Simulation summary

We ran PBEsol on δ-titanium hydride (under uniaxial strain of +2.4% in the [111] direction) (remark: without LO-TO splitting) and found that its highest Γ-point phonon frequency is 1340 cm-1.
When α-quartz SiO2 [P3221] is calculated with r2SCAN (remark: doubtful), the directionally averaged hole effective mass (harmonic mean) is 3.259 m_0.
We ran HSE06@PBE on orthorhombic Al$_2$B$_2$N$_3$As [Pmm2, No. 25] and found that its calculated band gap is 1.7 eV.
When rutile VO2 [P42/mnm] (+2.4% biaxial strain in the (110) plane, other dimensions held) is calculated with LDA, the mean density of states in a window of roughly ±0.2 eV centred on E$_F$ is 0.564 states/eV per atom, the spin polarisation near the Fermi level is 93.15 % and the largest on-site spin moment is 1.177 μB.
When chalcopyrite AgInS2 [I-42d] (-1% biaxial strain in the (110) plane) is calculated with r2SCAN+rVV10, the conduction-band effective mass is 0.13 m_0.
When monoclinic PbPt$_3$S$_4$Se$_4$ [P2/m, No. 10] is calculated with PBEsol, the mean density of states in a window of roughly ±0.4 eV centred on E$_F$ is 0.259 states/eV per atom.
When orthorhombic ordered MoGe$_{0.5}$Si$_{1.5}$ [Aem2, No. 39] is calculated with r2SCAN, the volume per atom is 14 Å³/atom.
We ran HSE06 on tetragonal barium titanate [P4mm, No. 99] (using the PbTiO$_3$ cell parameters) and found that its calculated minimum direct band gap is 3.903 eV. Experiment gives unstrained BaTiO3 (P4mm) a smallest direct gap of 3.05 eV (298 K, optical absorption).
When Ga5AlAs6 [P-4m2] (at 6 GPa) is calculated with r2SCAN, the calculated band gap is 1.6 eV.
When NaGaTe2 [I-42d, no. 122] is calculated with PBEsol, the directionally averaged hole effective mass (harmonic mean) is 0.358 m_0.
When hexagonal BiCu [P6$_3$/mmc, No. 194] is calculated with PBEsol, the mean density of states in a window of roughly ±0.2 eV centred on E$_F$ is 0.395 states/eV per atom and the average Fermi velocity is 8.930 10⁵ m/s.
When tetragonal BaNi2As2 [I4/mmm] (at 6 GPa) is calculated with RPBE, the mean density of states in a window of roughly ±0.2 eV centred on E$_F$ is 0.748 states/eV per atom.